Simulation summary

A surface N atom (bonded to H and 3 Ga; level with the adsorbate-free surface's top heavy atom) beside reacted H2O (split into OH (on Ga) and H (on N)) on clean GaN(10-10) (adsorbate coverage of 1.01 per nm²) was studied in HSE06 ΔSCF on r²SCAN+rVV10 geometries (remark: its lab check passed, but had no case like this; other products may be lower), where its core-level N 1s binding energy (from the vacuum level of the adsorbate-free surface, calibrated to one measured line) equals 402.69 eV and its core-level N 1s binding-energy shift (relative to the substrate's own line) equals 0.90 eV.
A surface N atom (bonded to 2 H and 2 Si; donating an H bond to F, donating 2 H bonds to O; 1.3 Å below the adsorbate-free surface's top heavy atom) beside intact adsorbed MoF6 on β-Si3N4(0001) with 6.0 OH and 6.0 NH per nm² (coverage 0.67 per nm²) was studied in r²SCAN ΔSCF on r²SCAN+rVV10 geometries (remark: its lab check passed, but had no case like this; the surface is metastable, as it has a lower form; a bond of the surface opens), where its core-level N 1s binding energy (from the vacuum level of the adsorbate-free surface, calibrated to one measured line) equals 405.71 eV, its core-level N 1s binding-energy shift (relative to the substrate's own line) equals 2.89 eV, its initial-state part of the N 1s shift (relative to the substrate's own line) equals 2.20 eV and its final-state (screening) part of the N 1s shift (relative to the substrate's own line) equals 0.69 eV.